Computed values

monoclinic HfO₂, H–O complex (Hᵢ–Oᵢ) by HSE06 hybrid DFT → binding energy E_b (Fermi energy at mid-gap, isolated defects minus complex) 1.10 eV, binding energy E_b (Fermi energy at the conduction band edge, isolated defects minus complex) -0.10 eV, binding energy E_b (neutral pair from neutral constituents, isolated defects minus complex) 3.17 eV